Relaxed structures from a DFT study of the etch step (*As)2(*AsF)InF → the surface without it + InF(g) (InF leaving; once the site has reacted with 1 F2) on bare InAs(110)

They can include metastable forms and reference structures, such as a clean host or a free molecule. Learned potentials proposed many of the starting structures, and made any amorphous part.

A slab (30 As, 2 F and 30 In atoms), relaxed in r2SCAN+rVV10 with the first 24 atoms held:
62
Lattice="12.9027 0 0 0 12.1648 0 0 0 22.5" pbc="T T F"
As 2.15 1.718 6.001
As 6.451 1.719 6
As 10.752 1.718 6.001
As 2.151 7.801 6
As 6.451 7.801 6
As 10.752 7.801 6
In 0 0.429 6.723
In 4.301 0.43 6.723
In 8.601 0.43 6.723
In 0 6.512 6.723
In 4.301 6.512 6.723
In 8.602 6.512 6.723
In 2.15 3.001 8.326
In 6.451 3 8.326
In 10.753 3.001 8.326
In 2.151 9.083 8.326
In 6.451 9.083 8.326
In 10.752 9.083 8.326
As 0 4.536 8.421
As 4.301 4.535 8.42
As 8.602 4.535 8.42
As 0 10.617 8.421
As 4.301 10.618 8.421
As 8.602 10.618 8.421
As 6.448 1.507 10.513
As 10.764 1.545 10.567
As 2.145 1.55 10.563
In 0.005 6.061 10.574
In 4.295 6.084 10.571
In 8.602 6.084 10.569
As 2.141 7.629 10.56
As 6.45 7.639 10.578
As 10.764 7.62 10.552
In 0.007 12.148 10.579
In 4.274 12.155 10.567
In 8.621 12.159 10.556
In 6.432 3.067 12.633
As 0.027 4.517 12.717
As 8.61 4.535 12.719
As 4.277 4.558 12.735
As 0.019 10.621 12.734
As 8.61 10.576 12.674
As 4.302 10.658 12.703
In 2.172 2.948 12.829
In 10.768 3.009 12.793
In 2.185 9.079 12.798
In 6.409 9.082 12.832
In 10.782 9.059 12.79
In 8.822 0.33 14.392
In 0.014 0.432 14.445
In 0.019 6.511 14.399
In 8.587 6.523 14.413
In 4.305 6.541 14.451
As 6.39 1.346 14.678
In 3.976 0.015 14.829
As 2.143 7.826 15.14
As 10.759 7.788 15.115
As 2.101 1.776 15.195
As 10.791 1.767 15.169
As 6.461 7.826 15.163
F 6.547 2.517 16.004
F 4.217 10.871 16.292

A slab (30 As, 2 F and 30 In atoms), relaxed in r2SCAN+rVV10 with the first 24 atoms held:
62
Lattice="12.9027 0 0 0 12.1648 0 0 0 25" pbc="T T F"
As 2.15 1.718 6.001
As 6.451 1.719 6
As 10.752 1.718 6.001
As 2.151 7.801 6
As 6.451 7.801 6
As 10.752 7.801 6
In 0 0.429 6.724
In 4.301 0.43 6.723
In 8.601 0.43 6.723
In 0 6.512 6.723
In 4.301 6.512 6.723
In 8.602 6.512 6.723
In 2.15 3.001 8.326
In 6.451 3 8.326
In 10.753 3.001 8.326
In 2.151 9.083 8.326
In 6.451 9.083 8.326
In 10.752 9.083 8.326
As 0 4.536 8.421
As 4.301 4.535 8.42
As 8.602 4.535 8.42
As 0 10.617 8.421
As 4.301 10.618 8.421
As 8.602 10.618 8.421
As 6.447 1.506 10.512
As 10.761 1.548 10.569
As 2.143 1.552 10.565
In 0.004 6.063 10.573
In 4.293 6.085 10.571
In 8.601 6.083 10.57
As 2.141 7.632 10.562
As 6.449 7.639 10.576
As 10.762 7.621 10.555
In 0.005 12.15 10.578
In 4.272 12.155 10.566
In 8.622 12.159 10.557
In 6.429 3.061 12.635
As 0.025 4.519 12.716
As 8.605 4.535 12.72
As 4.276 4.557 12.736
As 0.014 10.624 12.734
As 8.608 10.58 12.675
As 4.3 10.661 12.704
In 2.17 2.951 12.831
In 10.764 3.013 12.795
In 2.183 9.083 12.8
In 6.408 9.084 12.831
In 10.779 9.061 12.793
In 8.821 0.331 14.398
In 0.011 0.432 14.446
In 0.018 6.512 14.4
In 4.303 6.542 14.449
In 8.583 6.523 14.414
As 6.388 1.344 14.685
In 3.97 0.016 14.829
As 2.143 7.826 15.14
As 10.757 7.787 15.116
As 2.097 1.777 15.196
As 10.79 1.771 15.17
As 6.457 7.827 15.161
F 6.539 2.522 16.007
F 4.202 10.863 16.287

A slab (30 As, 1 F and 29 In atoms), relaxed in r2SCAN+rVV10 with the first 24 atoms held:
60
Lattice="12.9027 0 0 0 12.1648 0 0 0 25" pbc="T T F"
As 2.15 1.718 6.001
As 6.451 1.719 6
As 10.752 1.718 6.001
As 2.151 7.801 6
As 6.451 7.801 6
As 10.752 7.801 6
In 0 0.429 6.724
In 4.301 0.43 6.723
In 8.601 0.43 6.723
In 0 6.512 6.723
In 4.301 6.512 6.723
In 8.602 6.512 6.723
In 2.15 3.001 8.326
In 6.451 3 8.326
In 10.753 3.001 8.326
In 2.151 9.083 8.326
In 6.451 9.083 8.326
In 10.752 9.083 8.326
As 0 4.536 8.421
As 4.301 4.535 8.42
As 8.602 4.535 8.42
As 0 10.617 8.421
As 4.301 10.618 8.421
As 8.602 10.618 8.421
As 2.095 1.498 10.455
As 6.422 1.509 10.535
As 2.21 7.594 10.535
As 10.787 7.576 10.545
As 10.728 1.553 10.568
In 0.071 6.023 10.605
In 4.376 6.063 10.591
In 8.582 6.112 10.578
In 12.837 12.13 10.556
In 4.243 12.155 10.555
In 8.583 12.151 10.573
As 6.433 7.765 10.679
As 12.81 10.479 12.604
In 2.418 2.745 12.737
As 0.254 4.421 12.739
As 4.423 4.471 12.733
As 8.714 4.51 12.682
In 2.123 9.072 12.727
In 6.597 2.932 12.756
In 10.933 3.028 12.787
In 10.642 8.992 12.786
As 8.585 10.677 12.771
As 3.989 10.969 12.887
In 6.301 9.315 12.993
In 0.387 0.255 14.244
In 9.068 0.504 14.416
As 3.025 0.619 14.417
In 0.021 6.461 14.364
In 4.276 6.5 14.374
In 8.559 6.461 14.392
As 6.839 1.722 15.121
As 11.267 1.704 15.095
As 10.746 7.713 15.103
As 2.139 7.806 15.074
As 6.414 7.782 15.15
F 7.625 3.193 15.811

A molecule (1 F and 1 In atoms), relaxed in r2SCAN+rVV10:
2
pbc="F F F"
In -0.968 -0.156 0.181
F 0.968 0.156 -0.181
